Simulation summary

Calculations on TaBO4 (tantalum borate) (I41/a, #88) with DFT-HSE06 yield an E_form of -2.58 eV/atom.

With r2SCAN+U, we obtain for Mg4O5V (R-3m, #166) an E_form of -2.87 eV/atom.

Calculations on MoO (molybdenum monoxide) (I4132, #214) with DFT-r2SCAN yield an E_form of -1.52 eV/atom.

Calculations on K2O (Pnma) with DFT-PBEsol yield an E_form of -1.03 eV/atom. Measurements on K2O (Fm-3m) find a formation enthalpy of -361.5 kJ/mol (constant-enthalpy free-energy fit from 298 K).

With DFT-r2SCAN, we obtain for CoN4Sc2V (P-1, #2) an E_form of -1.33 eV/atom.

Calculations on YF3 (yttrium trifluoride) (Pm-3m, #221) with DFT-r2SCAN yield an E_form of -4.38 eV/atom. As measured, YF3 (Pnma) has a formation enthalpy of -1718.8 kJ/mol (298 K).

With r2SCAN+rVV10, we obtain for Mn2Sb4Zn3 (Cmce, #64) an E_form of -0.07 eV/atom.

Calculations on Ga2Se3 (digallium triselenide) (P3m1, #156) with r2SCAN+rVV10 yield an E_form of -0.62 eV/atom. When Ga2Se3 (phase not stated) is measured, the formation enthalpy is -406 kJ/mol, or -0.8416 eV/atom.

Calculations on Ga2Sb2TeZn (Imm2, #44) with DFT-r2SCAN yield an E_form of -0.31 eV/atom.

With r2SCAN+U+rVV10, we obtain for B4Fe3InO16Pb4 (P-1, #2) an E_form of -1.99 eV/atom.

Calculations on VRhGa2 (Fm-3m) with DFT-r2SCAN yield an E_form of -0.50 eV/atom.

With r2SCAN+U+rVV10, we obtain for CrNbO5 (Pnma) an E_form of -2.26 eV/atom.